DFT results

Crystal; Symmetry; System; Method; Result
vanadium tungsten nitride (VWN2); P63/mmc; no spin; DFT (r2SCAN); "shear elastic modulus 246 GPa; elastic modulus 603 GPa"
ZnMnCl4; P2/m; -; r2SCAN+U+rVV10; magnetic moment 0.00 μ_B/atom